Simulation summary

Compound	Space group	System	Functional	Remark	Change in the cell's net magnetic moment due to a single hydrogen interstitial [μ_B]
Ho2CoAl8	P4/mmm	interstitial H	DFT (r2SCAN)	4f moments left out	0.00
V4C3	Cmmm	interstitial H	DFT (r2SCAN)	-	0.00
orthorhombic LaMg2Pd	Cmcm, #63	hydrogen interstitial	DFT (r2SCAN)	-	0.00
monoclinic neodymium magnesium titanate (Nd2MgTiO6)	P21/c, #14	hydrogen interstitial	DFT (r2SCAN)	4f moments left out	1
orthorhombic RbAg3Al2	Cmcm, #63	hydrogen interstitial	DFT (r2SCAN)	-	0.00
HoAu4	I4/m	interstitial H	DFT (r2SCAN)	4f moments left out	0.00
rhombohedral PtSi64	R-3m, #166	hydrogen interstitial	DFT (r2SCAN)	-	0.00
tetragonal Zr4SiTe2	I4/mcm, #140	hydrogen interstitial	DFT (r2SCAN)	-	0.00
orthorhombic BaPd4B	Pnma, #62	hydrogen interstitial	MS2	-	0.00
orthorhombic SrNi5As3	Cmcm, #63	hydrogen interstitial	DFT (r2SCAN)	-	0.00
tetragonal Ho2CoGa8	P4/mmm, #123	hydrogen interstitial	DFT (r2SCAN)	4f moments left out	0.00
cubic RbPrB12	Fm-3m, #225	hydrogen interstitial	DFT (r2SCAN)	4f moments left out	0.00